Computed values

| Formula | Space group | System | Functional | Density of states within about 0.4 eV of the Fermi energy [states/eV per atom] |
|---|---|---|---|---|
| LaRhSb2 | C2/m, No. 12 | neutral vacancy on the La sublattice (V_La), calculated in a cell of 32 atoms | r2SCAN+SOC | 0.645 |